Simulation summary

β-Ga2O3 (C2/m) with Lu on 4.17% of the Ga sites (1.6×10²¹ cm⁻³) (periodic array of neutral dopants, site beside 6 O, at the undoped r2SCAN lattice, site symmetry m) was studied in DFT (r2SCAN) (remark: not checked against measurements), where its Δa/a₀ on relaxing the cell equals 0.608 %, its εb, dopant-induced strain along b with the cell relaxed equals 0.655 %, its relaxed-cell strain normal to the ab plane equals 0.332 %, its linear lattice strain per unit dopant concentration equals 3.35 Å3 and its computed strain-only band gap change ΔEg on doping equals -0.126 eV.